Calculated properties

L12 uranium trialuminide (+0.75% uniaxial strain along [001]) was studied in PBEsol (remark: not the ground state), where its density of states within about 0.2 eV of the Fermi energy equals 1.439 states/eV per atom, its DOS spin polarization near E$_F$ equals 48.26 %, its maximum spin magnetic moment on a single atom equals 1.759 μB, its strain energy equals 0.494 meV/atom and its tension-positive uniaxial stress equals 1.081 GPa.
PtNiCu$_2$Al$_6$ (No. 156) (+1% biaxial strain in the (0001) plane) was studied in PBEsol, where its density of states within about 0.2 eV of the Fermi energy equals 0.195 states/eV per atom, its strain energy equals 2.479 meV/atom and its half-trace of the in-plane stress tensor (compression negative) equals 2.692 GPa.
Within MS-B86bl, HfPd$_2$In (No. 123) (+1.6% biaxial strain in the (001) plane) is found to have a density of states within about 0.2 eV of the Fermi energy of 0.515 states/eV per atom, a mean magnitude of the group velocity on the Fermi surface of 4.005 10⁵ m/s, a strain energy of 5.320 meV/atom and a half-trace of the in-plane stress tensor (compression negative) of 2.907 GPa.
Zr$_2$IrRu$_3$ (No. 166) (-0.75% biaxial strain in the (0001) plane) was studied in SCAN (remark: doubtful: the average over energy may be far from the value at the Fermi level itself, and can even change the other way), where its density of states within about 0.2 eV of the Fermi energy equals 1.029 states/eV per atom.
Within LDA, PtNi4Al5 (P4/m) is found to have a density of states within about 0.2 eV of the Fermi energy of 0.382 states/eV per atom.
niobium disulfide (No. 136) was studied in PBEsol, where its density of states within about 0.2 eV of the Fermi energy equals 0.500 states/eV per atom.
Within PBEsol, V$_6$Ni$_3$Pt (No. 38) (at 12 GPa) is found to have a density of states within about 0.2 eV of the Fermi energy of 0.921 states/eV per atom.
NbWCo$_3$ (No. 9) was studied in r²SCAN, where its density of states within about 0.2 eV of the Fermi energy equals 0.749 states/eV per atom.
Co$_2$NiCuAl$_4$ (No. 25) was studied in WC, where its density of states within about 0.2 eV of the Fermi energy equals 0.387 states/eV per atom.
Within PBEsol, La$_2$Rh$_4$FeBi$_3$ (No. 115) (remark: not the ground state) is found to have a density of states within about 0.2 eV of the Fermi energy of 0.686 states/eV per atom, a DOS spin polarization near E$_F$ of -15.93 %, a G$_{Hill}$ of 31.48 GPa, a Young's modulus (Voigt–Reuss–Hill average) of 86.76 GPa, a single-crystal elastic constant C11 of 155.7 GPa and a single-crystal elastic constant C12 of 81.05 GPa.
Within r²SCAN, TaMoC2 (P-6m2) (+6.75% shear strain between [0001] and [11-20]) is found to have a density of states within about 0.2 eV of the Fermi energy of 0.481 states/eV per atom, a mean magnitude of the group velocity on the Fermi surface of 3.870 10⁵ m/s, a strain energy of 23.96 meV/atom and a tangential stress of 9.942 GPa.
Within vdW-DF-cx, copper thiophosphate (No. 215) (remark: doubtful: the average over energy may be far from the value at the Fermi level itself, and can even change the other way) is found to have a density of states within about 0.2 eV of the Fermi energy of 0.215 states/eV per atom.
Within PBEsol, Rh$_4$Zn$_3$Sn (No. 139) is found to have a density of states within about 0.2 eV of the Fermi energy of 0.313 states/eV per atom, a G$_{Hill}$ of 86.21 GPa, a Young's modulus (Voigt–Reuss–Hill average) of 226.0 GPa, a single-crystal elastic constant C11 of 328.7 GPa, a single-crystal elastic constant C12 of 107.0 GPa and a single-crystal elastic constant C13 of 158.1 GPa.
Within LDA, LaZr$_2$Ir$_2$ (No. 139) is found to have a density of states within about 0.2 eV of the Fermi energy of 0.770 states/eV per atom.
Ca$_2$Pt$_2$Zn (No. 71) was studied in rev-vdW-DF2, where its density of states within about 0.2 eV of the Fermi energy equals 0.409 states/eV per atom.
Within BEEF-vdW, NbRuFeIn (No. 216) (+1.5% biaxial strain in the (001) plane) is found to have a density of states within about 0.2 eV of the Fermi energy of 0.263 states/eV per atom, a mean magnitude of the group velocity on the Fermi surface of 1.789 10⁵ m/s, a strain energy of 6.614 meV/atom and a half-trace of the in-plane stress tensor (compression negative) of 4.690 GPa.
Within PBEsol+SOC, ZrFeRhTl (No. 216) is found to have a density of states within about 0.2 eV of the Fermi energy of 0.319 states/eV per atom and a mean magnitude of the group velocity on the Fermi surface of 2.552 10⁵ m/s.
Within HSE06, Zr$_2$Sn (No. 129) is found to have a density of states within about 0.2 eV of the Fermi energy of 0.579 states/eV per atom.
MgTiFe4 (F-43m) (+0.5% uniaxial strain along [111]) was studied in SCAN+rVV10 (remark: doubtful), where its density of states within about 0.2 eV of the Fermi energy equals 0.751 states/eV per atom, its DOS spin polarization near E$_F$ equals -23.79 % and its maximum spin magnetic moment on a single atom equals 2.029 μB.
Within BEEF-vdW, FeCo2Ge4 (C2/m) (+2.4% biaxial strain in the (001) plane, other dimensions held) is found to have a density of states within about 0.2 eV of the Fermi energy of 0.477 states/eV per atom, a DOS spin polarization near E$_F$ of -16.18 % and a maximum spin magnetic moment on a single atom of 0.441 μB.
V$_3$Cr$_3$Ge$_2$ (No. 155) (-1.6% biaxial strain in the (0001) plane) was studied in OFR2, where its density of states within about 0.2 eV of the Fermi energy equals 0.482 states/eV per atom.
W3Co2Al3 (P-62m) was studied in vdW-DF3-opt2, where its density of states within about 0.2 eV of the Fermi energy equals 0.665 states/eV per atom.
Mg$_3$RuAu$_2$ (No. 123) was studied in MN15-L, where its density of states within about 0.2 eV of the Fermi energy equals 0.422 states/eV per atom.
Within PBEsol, CoPtPdNi5 (P4/mmm) (+1% uniaxial strain along [110], other dimensions held) is found to have a density of states within about 0.2 eV of the Fermi energy of 1.423 states/eV per atom, a DOS spin polarization near E$_F$ of -69.87 %, a maximum spin magnetic moment on a single atom of 1.871 μB, a strain energy of 1.240 meV/atom and a tension-positive uniaxial stress of 3.599 GPa.